Computed values

r2SCAN+rVV10//rev-vdW-DF2 run on C2H6 adsorbed on Si-terminated PtSi(011) (axes b < a < c) (remark: the same calculation in rev-vdW-DF2 missed its lab check on binding energies) finished: Gibbs free energy change on adsorption (harmonic) at 200 °C and 10 Pa = 0.68 eV, Gibbs free energy change on adsorption (harmonic) at 300 °C and 10 Pa = 0.87 eV, Gibbs free energy change on adsorption (harmonic) at 400 °C and 10 Pa = 1.05 eV
ωB97M-V//PBE0-D3(BJ) run on the gas-phase reaction CH3N(CH3)CCH → CH3NCCH + CH3 finished: enthalpy change for the reaction at 298 K = 281.0 kJ mol⁻¹
r2SCAN+rVV10//rev-vdW-DF2 run on the reaction OBO* → BO* + O* on Rh(211) (remark: not checked against measurements; the slab's lower magnetic state isn't used) finished: reaction energy at infinite separation of the adsorbed species = 0.34 eV
RPBE//rev-vdW-DF2 run on HN(CH₃)₂* → N(CH₃)₂* + H* on the Si-terminated tetragonal MoSi₂(112) surface (remark: not checked against measurements) finished: reaction energy at infinite separation of the adsorbed species = -0.46 eV
r2SCAN run on Ge (Fd-3m), slip by 1/2[1-10] on (111), in the shuffle set, with 2×10²⁰ free electrons per cm³ finished: magnitude of the slip displacement vector = 4.014 Å
PBE0-D3(BJ) run on gaseous Ta(vinyl)Cl4 finished: dipole moment = 1.77 D, energy of the highest-lying occupied molecular orbital = -8.55 eV, calculated H-L gap = 5.20 eV, zero-point energy (ZPE) = 123.5 kJ mol⁻¹, standard molar entropy at 298 K = 445 J/(mol K), harmonic frequency of the strongest IR band = 367 1/cm
LAK on r2SCAN geometries run on amorphous InGaZnO₄, Ga atom (bonded to 4 O at 1.80 to 1.88 Å), quenched sample no. 8, free of defects (remark: such values missed their lab check; a learned potential made the glass) finished: gallium-71 quadrupolar coupling C_Q = -15.6 MHz
harmonic transition-state theory on RPBE//rev-vdW-DF2 run on reaction Al(Me-amd)* → Al* + Me-amd* on Al-terminated θ-CuAl2(001), Me-amd: N,N'-dimethylacetamidinate finished: log10(kf/s⁻¹) at 200 °C = 13.0, log10(kf/s⁻¹) at 300 °C = 13.1, log10(kf/s⁻¹) at 400 °C = 13.1, log10(k_rev/s⁻¹) at 300 °C, per site at unit coverages = 5.0